Simulation summary

crystal, space group, method, mean density of states in a window of roughly ±0.2 eV centred on E_F [states/eV per atom]
hexagonal CdAl2HfO6, P-6m2, mBEEF, 0.086